{"compound": "F-covered Ru(10-10) at a coverage of 2.2 F atoms/nm², starting from the clean surface", "system": "0.92 nm² surface cell", "method": "r2SCAN+rVV10", "remark": "from a provisional projection; not fully relaxed; r2SCAN+rVV10's magnetism here may be an artefact", "mean ICOHP per F-Ru bond, added F with 2 Ru neighbors [eV]": -2.13, "average covalent bond order ICOBI between F and Ru for newly added F bonded to 2 Ru": 0.25}